{"formula": "hcp Ru(0001) / 7 atomic planes of bcc Mo(110) / hcp Ru(0001) junction", "case": "written from the bottom layer up, lattice-matched with 15:14:15 surface cells, strains up to 1.8%, close-packed rows misoriented by 11° at the lower interface and 11° at the upper", "xc": "r2SCAN meta-GGA", "remark": "an idealized interface", "net Bader charge per area of the lower Ru [e/nm²]": -3.1, "net Bader charge per area of the Mo [e/nm²]": 6.2, "net Bader charge per area of the upper Ru [e/nm²]": -3.1}
{"formula": "the hcp Ru(0001) / about 5 Å of melt-quenched TaN / hcp Ru(0001) junction", "case": "the lowest in energy of 3 small samples, listed from the bottom up, close-packed rows parallel", "xc": "r2SCAN meta-GGA", "remark": "a learned potential made the glass", "net Bader charge per area of the lower Ru [e/nm²]": -3.0, "net Bader charge per area of the TaN [e/nm²]": 6.2, "net Bader charge per area of the upper Ru [e/nm²]": -3.2}